Computed values

Compound; Space group; System; Method; Remark; Result
carbon–manganese neutral-atom pair in isolation; -; lowest-energy electronic solution found, head-on encounter, energy as E_CM; scalar-relativistic Hartree-Fock; not checked against measurements; "closest-approach distance at 10 eV 1.151 Å; closest-approach distance at 30 eV 0.921 Å; closest-approach distance at 100 eV 0.707 Å; closest-approach distance at 300 eV 0.524 Å; closest-approach distance at 1000 eV 0.3334 Å; closest-approach distance at 3000 eV 0.2057 Å"
4H-SiC; P6_3mc; interstitial gold atom, μ_tot(q = 0) = 1 μB, μ_tot(q = -1) = 0 μB, q = 0 in a metastable atomic configuration; DD-r²SCAN; "one charge is never the lowest (negative U); such values missed their lab check"; "vertical emission energy for recombination of a conduction band electron with the defect in charge state 0 0.67 eV; vertical excitation energy from the defect level to the CBM, initial charge state -1 1.63 eV; vertical emission energy for radiative hole capture at charge state -1 1.87 eV; vertical photoionization energy for hole emission from charge state 0 2.83 eV"
one Ru atom on free-standing graphene with a divacancy; -; where it lands; r²SCAN+rVV10; -; "atoms-in-molecules (AIM) charge on Ru 0.76 e; Hirshfeld moment on Ru 0.00 μ_B; net magnetic moment (spin) 0 μ_B; r_min(Ru–C) 2.01 Å"
gas-phase reaction Zr(OSiMe3)4 → Zr(OSiMe3)3 + OSiMe3; -; -; a collision-limit estimate on ωB97M(2)//PBE0-D3(BJ); not checked against measurements; "upper bound on log10(k∞/s⁻¹) at 200 °C -41.4; upper bound on log10(k∞/s⁻¹) at 300 °C -30.5; upper bound on log10(k∞/s⁻¹) at 400 °C -22.8"